hexagonal lanthanum oxide (P-3m1, No. 164), manganese-for-lanthanum substitution, charge +2, spin 1, about C3v symmetry, nucleus: La with 7 O at 2.32 to 2.85 Å, 3.43 Å from the atom with the most spin, mean of 3 alike by PBEsol on HSE06 geometries (remark: hardly checked against measurements for such a metal; the isotropic part lacks core polarization) -> isotropic ¹³⁹La hyperfine coupling a 22.6 MHz, axial ¹³⁹La hyperfine coupling b (A∥ = a + 2b) 3.31 MHz